According to HSE, Mg2TiRh4In [P4/mmm] (remark: doubtful: the average over energy may be far from the value at the Fermi level itself, and can even change the other way) has an average DOS within approximately ±0.2 eV of the Fermi level of 0.179 states/eV per atom.
At the r²SCAN level, MgSb₂O₆ [C2/m] shows a theoretical density of 5.443 g cm⁻³, a mean nearest-neighbour (NN) spacing of 1.933 Å, a lattice parameter along the a axis of 9.933 Å, a lattice parameter b of 3.817 Å, a c of 6.627 Å and an angle between the a and c axes of the conventional cell of 117.9 deg. Experimentally, MgSb2O6 (bystromite, P42/mnm) has a density of 5.7 g/cm³.
According to LDA, Nb2AuC [R-3m] (+1.5% biaxial strain in the (10-10) plane, other dimensions held) has a calculated band gap of 0.00 eV.
At the HSE level, Al₄PAs₂Sb [R3m] shows an effective mass of electrons of 0.32 mₑ.
At the HSEsol level, BiNO2F6 [Cmmm] shows a calculated band gap of 5.25 eV.
At the HISS level, the magnesium rhodium nickel carbide MgRh₂NiC [P4/mmm] (-0.8% (110) biaxial strain) shows a mean atomic volume of 11.9 Å³ per atom.
According to r²SCAN, Pb2Zn3Se4Te [R3m] has an effective mass of electrons of 0.60 mₑ.
At the HSE level, ZrTi2InB [P4/mmm] shows a calculated band gap of 0.00 eV.
According to WC, the titanium manganese cobalt germanide TiMnCoGe [F4̄3m] (remark: without LO-TO splitting) has an ω_max(Γ) of 287 cm⁻¹.
At the PET-MAD-S 1.6 (machine-learned potential) level, Al3NP2 [P-4m2] shows a mean atomic volume of 16.5 Å³ per atom.
At the HSE06+D3 level, SiSSe [Ima2] (at 6 GPa) (remark: without LO-TO splitting) shows an ω_max(Γ) of 618 cm⁻¹.
According to r2SCANh, Zn₂GeO₄ [Imma] has a calculated direct band gap of 2.801 eV. Experimentally, Zn2GeO4 (R-3) has a band gap of 4.9 eV (300 K).
At the r²SCAN level, half-Heusler HfIrSb [F-43m] shows a lattice parameter along the a axis of 6.300 Å, a theoretical density of 13.08 g cm⁻³, a mean nearest-neighbour (NN) spacing of 2.728 Å and an average nearest-neighbor distance around Sb (CN = 4) of 2.728 Å.
At the HSE level, Pb2SnBr6 [R-3m] (at 4 GPa) shows a calculated direct band gap of 2.637 eV.
According to r²SCAN, GeSi2 [I-4m2] (remark: without LO-TO splitting) has an ω_max(Γ) of 487 cm⁻¹.
At the r2SCAN+rVV10 level, Ba₂MnZn₂As₂O₂ [I4/mmm] shows a net magnetic moment μ of 0.54 μB per atom.